missing O atom with 2 H atoms added, near the boundary of amorphous ZrO<sub>2</sub> on amorphous Al<sub>2</sub>O<sub>3</sub> (0.1 Å into the amorphous Al2O3 from interface 1) was studied in HSE06 hybrid DFT (remark: one site in one model; a metastable level; a nearby site is lower; a lower state of another sort isn't counted; this method missed its lab check), where its (+2/+1) charge transition level above the a-ZrO<sub>2</sub> VBM equals 4.38 eV.

Within HISS, O vacancy in the vicinity of the a-SiO<sub>2</sub>/a-ZrO<sub>2</sub> interface (0.3 Å into the amorphous ZrO2 from interface 1) (remark: one site in one model; the glass itself may hold the carrier; the same calculation in HSE06 missed its lab check) is found to have a (0/-1) charge transition level above the a-ZrO<sub>2</sub> VBM of 5.38 eV and a (-1/-2) charge transition level above the a-ZrO<sub>2</sub> VBM of 5.50 eV.